{"compound": "K2Mg5Sn3", "space_group": "I4/mmm", "system": "hole carriers", "method": "HSE06 with spin–orbit coupling", "absolute Seebeck coefficient S(T = 900 K) at doping level N = 1e+18 cm⁻³ [μV/K]": -45, "absolute Seebeck coefficient S(T = 900 K) at doping level N = 1e+19 cm⁻³ [μV/K]": -44, "absolute Seebeck coefficient S(T = 900 K) at doping level N = 1e+20 cm⁻³ [μV/K]": -34, "absolute Seebeck coefficient S(T = 900 K) at doping level N = 1e+21 cm⁻³ [μV/K]": 42}
{"compound": "Ta4Co5As5", "space_group": "I-4", "system": "electrons as charge carriers", "method": "HSE06 with spin–orbit coupling", "absolute Seebeck coefficient S(T = 900 K) at doping level N = 1e+18 cm⁻³ [μV/K]": -797, "absolute Seebeck coefficient S(T = 900 K) at doping level N = 1e+19 cm⁻³ [μV/K]": -599, "absolute Seebeck coefficient S(T = 900 K) at doping level N = 1e+20 cm⁻³ [μV/K]": -401, "absolute Seebeck coefficient S(T = 900 K) at doping level N = 1e+21 cm⁻³ [μV/K]": -206}
{"compound": "KSeO2F", "space_group": "P21/m", "system": "electrons", "method": "HSE06 with spin–orbit coupling", "absolute Seebeck coefficient S(T = 900 K) at doping level N = 1e+18 cm⁻³ [μV/K]": -773, "absolute Seebeck coefficient S(T = 900 K) at doping level N = 1e+19 cm⁻³ [μV/K]": -575, "absolute Seebeck coefficient S(T = 900 K) at doping level N = 1e+20 cm⁻³ [μV/K]": -377, "absolute Seebeck coefficient S(T = 900 K) at doping level N = 1e+21 cm⁻³ [μV/K]": -183}
{"compound": "HgCdO2", "space_group": "R-3m", "system": "holes", "method": "r²SCAN with spin–orbit coupling", "remark": "The undoped crystal's own electrons and holes change the coefficient by 10 μV/K or more up to 10¹⁹ per cm³ at 900 K, and the second set's often at heavier doping and lower temperature too. Those values hang on the gap, and on giving electrons and holes the same relaxation time. r2SCAN usually makes a gap too narrow. HSE06 gives these bands a gap of 1.96 eV", "absolute Seebeck coefficient S(T = 900 K) at doping level N = 1e+18 cm⁻³ [μV/K]": 277, "absolute Seebeck coefficient S(T = 900 K) at doping level N = 1e+19 cm⁻³ [μV/K]": 630, "absolute Seebeck coefficient S(T = 900 K) at doping level N = 1e+20 cm⁻³ [μV/K]": 444, "absolute Seebeck coefficient S(T = 900 K) at doping level N = 1e+21 cm⁻³ [μV/K]": 247}
{"compound": "YScO3", "space_group": "Imma", "system": "hole carriers", "method": "r²SCAN with spin–orbit coupling", "absolute Seebeck coefficient S(T = 900 K) at doping level N = 1e+18 cm⁻³ [μV/K]": 707, "absolute Seebeck coefficient S(T = 900 K) at doping level N = 1e+19 cm⁻³ [μV/K]": 509, "absolute Seebeck coefficient S(T = 900 K) at doping level N = 1e+20 cm⁻³ [μV/K]": 315, "absolute Seebeck coefficient S(T = 900 K) at doping level N = 1e+21 cm⁻³ [μV/K]": 151}
{"compound": "Bi4Ti3O12", "space_group": "Pc", "system": "electrons as charge carriers", "method": "r²SCAN with spin–orbit coupling", "absolute Seebeck coefficient S(T = 900 K) at doping level N = 1e+18 cm⁻³ [μV/K]": -664, "absolute Seebeck coefficient S(T = 900 K) at doping level N = 1e+19 cm⁻³ [μV/K]": -466, "absolute Seebeck coefficient S(T = 900 K) at doping level N = 1e+20 cm⁻³ [μV/K]": -273, "absolute Seebeck coefficient S(T = 900 K) at doping level N = 1e+21 cm⁻³ [μV/K]": -111}
{"compound": "1T-SnSe2", "space_group": "P-3m1", "system": "hole carriers", "method": "HSE06 with spin–orbit coupling", "absolute Seebeck coefficient S(T = 900 K) at doping level N = 1e+18 cm⁻³ [μV/K]": 646, "absolute Seebeck coefficient S(T = 900 K) at doping level N = 1e+19 cm⁻³ [μV/K]": 575, "absolute Seebeck coefficient S(T = 900 K) at doping level N = 1e+20 cm⁻³ [μV/K]": 379, "absolute Seebeck coefficient S(T = 900 K) at doping level N = 1e+21 cm⁻³ [μV/K]": 194}
{"compound": "PbCl2-type ThS2", "system": "electrons as charge carriers", "method": "HSE06 with spin–orbit coupling", "absolute Seebeck coefficient S(T = 900 K) at doping level N = 1e+18 cm⁻³ [μV/K]": -577, "absolute Seebeck coefficient S(T = 900 K) at doping level N = 1e+19 cm⁻³ [μV/K]": -380, "absolute Seebeck coefficient S(T = 900 K) at doping level N = 1e+20 cm⁻³ [μV/K]": -190, "absolute Seebeck coefficient S(T = 900 K) at doping level N = 1e+21 cm⁻³ [μV/K]": -56}